Calculated properties

r2SCAN+rVV10 gives orthorhombic BiZr₄Te₃ [Pmmn] an interband ε_2 averaged over 800–2500 nm of 21.

r2SCAN predicts that tetragonal Sc₂Ni₅GaB₂ [P4/mbm] has an interband ε_2 averaged over 800–2500 nm of 29.

r2SCAN+rVV10 predicts that cubic Na₃Sn₄Cl₁₂ [Im3̄] has an interband ε_2 averaged over 800–2500 nm of 0.11.

r2SCAN predicts that orthorhombic FeZn [Pmma] has an interband ε_2 averaged over 800–2500 nm of 35.